{"compound": "NiCoSi2", "space_group": "P2_1/m, no. 11", "system": "2 + 2 superlattice", "method": "DFT-PBEsol", "mean nearest-neighbour (NN) distance of nickel for a coordination number of 10 [Å]": 2.471, "mean nearest-neighbour (NN) distance of cobalt for a coordination number of 10 [Å]": 2.469}
{"compound": "Cu4PtNiLa2", "space_group": "Pm, no. 6", "system": "1 + 1 superlattice", "method": "DFT-r2SCAN", "mean nearest-neighbour (NN) distance of nickel for a coordination number of 10 [Å]": 2.730, "mean nearest-neighbour (NN) distance of platinum for a coordination number of 10 [Å]": 2.789}